Simulation summary

Crystal  Case  Theory  Remark  Result
amorphous In-Ga-Zn oxide (In:Ga:Zn = 4:2:3)  O atom (bonded to 2 In and 1 Ga at 1.84 to 2.23 Å), defect-free, quenched sample 2  r2SCAN with semicore states  such values missed their lab check; a learned potential made the glass; the sign means little, as η is near 1  ¹⁷O quadrupolar coupling constant C_Q 4.60 MHz
InGaZnO4 with an amorphous structure  O atom (bonded to 1 Ga and 3 Zn; 2.78 Å from the defect) at an O vacancy holding one H (charge -1; as H on metal; the missing O was bonded to 3 In and 1 Ga; nearest metals Ga at 1.5 Å, Zn at 1.9 Å, Ga at 2.2 Å, Zn at 3.2 Å and Ga at 3.3 Å)  DFT-r2SCAN  such values missed their lab check; a learned potential made the glass; metals trap two of the electrons, and in HSE06 such forms are almost never as stable as charge +1  ¹⁷O quadrupolar coupling constant C_Q -3.33 MHz; EFG asymmetry parameter η 0.70